Simulation summary

Sn2PbSeTe2 (P3m1) | SevenNet-0 (machine-learned potential) | volume 32.0 Å³ per atom
RuIrCuPt (No. 99) | DFT (LDA) | density of states within about 0.2 eV of the Fermi level 0.662 states/eV per atom | mean Fermi velocity 4.886 10⁵ m/s
Zr2MnB10 (Pbam) | DFT-PBE | volume 9.8 Å³ per atom
YGaAl2O6 (No. 155) | MACE-MPA-0 (machine-learned potential) | lowest optical phonon at the zone centre (negative if imaginary) -170.6 cm⁻¹
Fe7Si4 (No. 187) | DFT-PBE | density 6.394 g/cm³ | mean distance to the nearest neighbour 2.317 Å | lattice constant a 3.936 Å | lattice constant c 9.742 Å | mean distance from the Si site to its first shell of neighbours 2.485 Å
NaRb3H4 (No. 47) | HSE06@PBE | calculated band gap 3.31 eV
Hf2ZrTiS8 (No. 10) | GLLB-SC | calculated smallest direct gap 1.016 eV
Si2CGe (No. 122), ε_biax = +2% in the (001) plane, all other strains zero | DFT (LDA) | hole mass (harmonic mean over directions) 0.562 m_e | energy relative to the unstrained cell 11.28 meV/atom | mean in-plane stress, positive in tension 6.006 GPa